Task: estimate the TPSS result for the (100) surface of Al2GaAs3 [I-4m2] (6.0 Å film).
Answer: VBM depth below vacuum 5.26 eV

Task: estimate the LDA result for WTa₃C₄ [No. 221] (remark: doubtful: it includes the strain energy of another functional's geometry).
Answer: ΔE_f -0.46 eV atom⁻¹

Task: estimate the PBE+D3(BJ) result for a 2D sheet of ordered W₀.₅Mo₀.₅SSe [No. 6] (2-layer slab).
Answer: energy of cleavage 0.57 J/m^2

Task: estimate the LAK result for a neutral phosphorus monovacancy (V_P) (site 1 of 2) in ordered AlP₀.₇₅Sb₀.₂₅ [No. 38] (32 atoms per supercell, pure elements as reference) (remark: doubtful: it includes the strain energy of another functional's geometry).
Answer: energy of formation 3.70 eV

Q: What does GGA-PBE give for the (110) surface plane of δ-hafnium nitride (12.7 Å thick layer)?
A: The average DOS within approximately ±0.2 eV of the Fermi level is 0.431 states/eV per atom.

Q: What does GGA-PBEsol give for the (001) surface plane of CrTi₂N₃ [No. 71] (13.2 Å thick layer)?
A: The surface formation energy is 2.79 J/m^2.

Task: estimate the r2SCAN+D3(BJ) result for a sheet of Cd2AsI [P3m1] (2 layers) (remark: doubtful).
Answer: CBM depth below vacuum 3.75 eV

Task: estimate the GGA-PBE result for the (100) surface of NbWSi4 [C2/m] (12.1 Å film).
Answer: computed bandgap 0.00 eV

Q: What does HSE give for the (100) surface plane of ordered Ga₀.₂Al₀.₈As [No. 82] (13.5 Å thick layer)?
A: The CBM depth below vacuum is 4.20 eV.

Task: estimate the GGA-PBEsol result for the (001) surface of IrO2 [P42/mnm] (4.7 Å film).
Answer: workfunction 4.77 eV

Task: estimate the r2SCAN+rVV10 result for Sn substituting for Al (site 2 of 2) in Ga5Al2PAs6 [Cm] (1 in 6) (remark: doubtful: it includes the strain energy of another functional's geometry).
Answer: substitution energy E_sub 2.16 eV

In the lab, ZrO2 (monoclinic, P21/c) shows a mean surface energy of 1.9 J/m² (surface enthalpy, derived from calorimetric data).
Task: estimate the MACE-MPA-0 (machine-learned potential) result for the (100) surface plane of polar orthorhombic zirconia (10.5 Å thick layer).
Answer: surface formation energy 0.96 J/m^2

Task: estimate the PBE+D3(BJ) result for SnHfS₂Te₂ [No. 156] ((0001) biaxial strain, ε_∥ = -0.5%).
Answer: average DOS within approximately ±0.4 eV of the Fermi level 0.307 states/eV per atom

Experimentally, FeCo (CsCl type (B2), Pm-3m) has a saturation moment per atom of 2.35 μB (atomically ordered).
Q: What does GGA-PBEsol give for FeCo [No. 65]?
A: The magnetic moment per atom is 2.16 μB/atom.

Q: What does revPBE give for ordered Hf₁.₅Ti₀.₅N [No. 38] (remark: doubtful: it includes the strain energy of another functional's geometry)?
A: The ΔE_f is -1.23 eV atom⁻¹.

Task: estimate the RPBE result for the (100) surface plane of AlCoAg [No. 107] (7.2 Å thick layer) (remark: doubtful: it includes the strain energy of another functional's geometry).
Answer: surface formation energy 1.61 J/m^2